Simulation summary

Within r2SCAN with HSE06's shift, melt-quenched amorphous Sb$_{40}$Se$_{46}$S$_{14}$ (at.%) (remark: a learned potential made the glass) is found to have a real part of the refractive index at 1550 nm of 3.135.
Within r2SCAN with HSE06's shift, melt-quenched amorphous Ge$_{11}$Te$_{39}$S$_{50}$ (at.%) (remark: a learned potential made the glass) is found to have a real part of the refractive index at 1550 nm of 3.553.
melt-quenched amorphous Ge$_{15}$Sb$_{21}$Te$_{29}$Se$_{35}$ (at.%) was studied in r2SCAN with HSE06's shift (remark: a learned potential made the glass), where its real part of the refractive index at 1550 nm equals 3.428.
Within r2SCAN with HSE06's shift, melt-quenched amorphous As$_{6}$Te$_{50}$Se$_{44}$ (at.%) (remark: a learned potential made the glass) is found to have a real part of the refractive index at 1550 nm of 4.146.
melt-quenched amorphous Ge$_{25}$Sb$_{20}$Se$_{55}$ (at.%) was studied in r2SCAN with HSE06's shift (remark: a learned potential made the glass), where its real part of the refractive index at 1550 nm equals 3.398.
Within r2SCAN with HSE06's shift, melt-quenched amorphous Ge$_{9}$Se$_{91}$ (at.%) (remark: a learned potential made the glass) is found to have a real part of the refractive index at 1550 nm of 2.562.
melt-quenched amorphous Ge$_{21}$Te$_{29}$Se$_{25}$S$_{25}$ (at.%) was studied in r2SCAN with HSE06's shift (remark: a learned potential made the glass), where its real part of the refractive index at 1550 nm equals 2.804.
melt-quenched amorphous As$_{10}$Sb$_{40}$P$_{15}$Te$_{35}$ (at.%) was studied in r2SCAN with HSE06's shift (remark: a learned potential made the glass), where its real part of the refractive index at 1550 nm equals 5.263.
amorphous Sb20Ge16As5Se59 was studied in r2SCAN with HSE06's shift (remark: a learned potential made the glass), where its real part of the refractive index at 1550 nm equals 2.920.
Within r2SCAN with HSE06's shift, melt-quenched amorphous Sb$_{60}$Te$_{17}$S$_{23}$ (at.%) (remark: a learned potential made the glass) is found to have a real part of the refractive index at 1550 nm of 4.782.
melt-quenched amorphous Se$_{75}$Ge$_{25}$ was studied in r2SCAN with HSE06's shift (remark: a learned potential made the glass), where its real part of the refractive index at 1550 nm equals 2.491.
melt-quenched amorphous In$_{15}$Ge$_{25}$Te$_{33}$Se$_{27}$ (at.%) was studied in r2SCAN with HSE06's shift (remark: a learned potential made the glass), where its real part of the refractive index at 1550 nm equals 3.682.